alpha-NiMoO4, Nb incorporated on the Mo sublattice (Nb_Mo) (site 1 of 2), 1 in every 4 substituted / SCAN+rVV10 / net spin magnetic moment per cell: 7 μB / largest local magnetic moment (spin contribution): 1.639 μB
Zr4GaAl (space group P4/mcc), Pb incorporated on the Ga sublattice (Pb_Ga), 1 in every 4 substituted / HSE06 / electronic density of states near the Fermi level (within about 0.4 eV): 0.774 states/eV per atom